Calculations on As on N's site next to Zn on Ga's site in wurtzite GaN in P63mc (charge 0, spin 1/2, about Cs symmetry, nucleus: N with 3 Ga at 1.92 to 1.93 Å and 1 Zn at 1.96 Å, 3.27 Å from the atom with the most spin) with HSE06 yield a ¹⁴N A-tensor eigenvalue of smallest magnitude of 3.25 MHz, a ¹⁴N principal hyperfine coupling constant (middle by magnitude) of 3.31 MHz, a ¹⁴N HFC tensor principal value of greatest magnitude of 14.1 MHz and a part of the ¹⁴N hyperfine constant a_iso due to core-electron spin polarization of -3.53 MHz.

With HSE06, we obtain for the lithium–lithium complex (Li(Al)–Li(Al)) in wurtzite aluminum nitride (charge -1, spin 1/2, about C1 symmetry, nucleus: N with 4 Al at 1.89 to 1.90 Å, 2.83 Å from the atom with the most spin) (remark: the ground state is unsure) a ¹⁴N A-tensor eigenvalue of smallest magnitude of 4.00 MHz, a ¹⁴N principal hyperfine coupling constant (middle by magnitude) of 4.02 MHz, a ¹⁴N HFC tensor principal value of greatest magnitude of 8.41 MHz and a part of the ¹⁴N hyperfine constant a_iso due to core-electron spin polarization of -1.26 MHz.

With HSE06, we obtain for the nitrogen–nitrogen complex (N(O)–N(O)) in theta-alumina (charge +1, spin 1/2, on the O site with 3 Al at a mean 1.79 Å and the O site with 3 Al at a mean 1.79 Å, about C2h symmetry, nucleus: N with 1 N at 1.39 Å and 3 Al at 1.99 to 2.04 Å, part of the defect and with the most spin, mean of 2 alike) (remark: this charge is never the stable one) a ¹⁴N A-tensor eigenvalue of smallest magnitude of -10.5 MHz, a ¹⁴N principal hyperfine coupling constant (middle by magnitude) of -11.2 MHz, a ¹⁴N HFC tensor principal value of greatest magnitude of 53.2 MHz and a part of the ¹⁴N hyperfine constant a_iso due to core-electron spin polarization of -20.7 MHz.

Calculations on the nitrogen–strontium complex (N(O)–Sr(Hf)) in HZO in Pc (polar orthorhombic phase, Hf and Zr in alternate (001) planes, charge 0, spin 1/2, on the O site with 2 Hf and 1 Zr at a mean 2.11 Å, about C1 symmetry, nucleus: N with 1 O at 1.38 Å, 1 Hf at 2.17 Å, 1 Zr at 2.19 Å and 1 Sr at 2.70 Å, part of the defect and with the most spin) with HSE06 yield a ¹⁴N A-tensor eigenvalue of smallest magnitude of -9.83 MHz, a ¹⁴N principal hyperfine coupling constant (middle by magnitude) of -12.3 MHz, a ¹⁴N HFC tensor principal value of greatest magnitude of 107 MHz and a part of the ¹⁴N hyperfine constant a_iso due to core-electron spin polarization of -39.3 MHz.

Calculations on Ge on Y's site next to N on O's site in cubic Y2O3 in Ia-3 (charge +1, spin 1/2, on the Y site with 6 O at a mean 2.28 Å, about C1 symmetry, nucleus: N with 1 Ge at 1.86 Å and 3 Y at 2.54 to 2.64 Å, part of the defect and with the most spin) with HSE06 yield a ¹⁴N A-tensor eigenvalue of smallest magnitude of -15.3 MHz, a ¹⁴N principal hyperfine coupling constant (middle by magnitude) of -15.7 MHz, a ¹⁴N HFC tensor principal value of greatest magnitude of 98.6 MHz and a part of the ¹⁴N hyperfine constant a_iso due to core-electron spin polarization of -39.0 MHz.

With HSE06, we obtain for Mg on B's site next to Mg on B's site in BN in F-43m (charge 0, spin 1, about C2v symmetry, nucleus: N with 4 B at 1.53 to 1.58 Å, 4.83 Å from the atom with the most spin, mean of 2 alike) (remark: probably depends on the cell's size) a ¹⁴N A-tensor eigenvalue of smallest magnitude of 0.14 MHz, a ¹⁴N principal hyperfine coupling constant (middle by magnitude) of 0.23 MHz, a ¹⁴N HFC tensor principal value of greatest magnitude of 5.93 MHz and a part of the ¹⁴N hyperfine constant a_iso due to core-electron spin polarization of -1.94 MHz.

Calculations on Cl on C's site next to N on C's site in 4H-SiC in P63mc (4H polytype, charge +1, spin 1/2, on the hexagonal site of C and the hexagonal site of C, about C1 symmetry, nucleus: N with 3 Si at 1.75 to 1.78 Å, part of the defect, 5.06 Å from the atom with the most spin) with HSE06 yield a ¹⁴N A-tensor eigenvalue of smallest magnitude of 0.17 MHz, a ¹⁴N principal hyperfine coupling constant (middle by magnitude) of 0.23 MHz, a ¹⁴N HFC tensor principal value of greatest magnitude of 0.38 MHz and a part of the ¹⁴N hyperfine constant a_iso due to core-electron spin polarization of 0.01 MHz.

With HSE06, we obtain for palladium replacing silicon in beta-silicon nitride (charge -2, spin 1, about Cs symmetry, nucleus: N with 2 Si at 1.62 to 1.64 Å and 1 Pd at 2.03 Å, 2.03 Å from the atom with the most spin, mean of 2 alike) a ¹⁴N A-tensor eigenvalue of smallest magnitude of 1.81 MHz, a ¹⁴N principal hyperfine coupling constant (middle by magnitude) of 3.93 MHz, a ¹⁴N HFC tensor principal value of greatest magnitude of 7.68 MHz and a part of the ¹⁴N hyperfine constant a_iso due to core-electron spin polarization of -2.23 MHz.